Within r²SCAN, a Si dangling bond (backed by three Si, a model of the Pb1 centre) with As in place of the Si near the interface of SiO2 on Si(001) (0.7 Å into the Si from interface 2) (remark: one site in one model; shallow levels aren't counted) is found to have a defect charge stable across the Si bandgap of 0.00 e.